Computed values

orthorhombic Ba₂ZnBiAs (space group Cmc2₁, #36) was studied in r2SCAN+rVV10, where its imaginary part of the dielectric constant due to interband transitions at 3 eV equals 15 and its imaginary part of the dielectric constant due to interband transitions at 5 eV equals 7.4.
tetragonal Zr₄NiPt (space group I422, #97) was studied in r2SCAN, where its imaginary part of the dielectric constant due to interband transitions at 0.5 eV equals 127, its imaginary part of the dielectric constant due to interband transitions at 0.75 eV equals 82, its imaginary part of the dielectric constant due to interband transitions at 1 eV equals 50, its imaginary part of the dielectric constant due to interband transitions at 1.25 eV equals 40, its imaginary part of the dielectric constant due to interband transitions at 1.5 eV equals 29 and its imaginary part of the dielectric constant due to interband transitions at 2 eV equals 22.